First-principles data

When monoclinic Na<sub>2</sub>BiInS<sub>4</sub> (P2/m) is calculated with r²SCAN, the avg. NN distance at the S site (6 neighbors) is 2.828 Å. We ran HSE06 on monoclinic Pb<sub>3</sub>CdS<sub>4</sub> (C2/m) and found that its avg. NN distance at the S site (6 neighbors) is 2.928 Å. When monoclinic Na<sub>2</sub>MgZrS<sub>4</sub> (P2/m) is calculated with r²SCAN, the avg. NN distance at the S site (6 neighbors) is 2.728 Å. When monoclinic PbCdSn<sub>2</sub>S<sub>4</sub> (C2/m) is calculated with r²SCAN, the avg. NN distance at the S site (6 neighbors) is 2.909 Å. When monoclinic Na<sub>2</sub>AcLuS<sub>4</sub> (P2/m) is calculated with HSE06, the avg. NN distance at the S site (6 neighbors) is 2.918 Å. We ran r²SCAN on monoclinic YSc<sub>2</sub>In<sub>3</sub>S<sub>6</sub> (C2/m) and found that its avg. NN distance at the S site (6 neighbors) is 2.909 Å.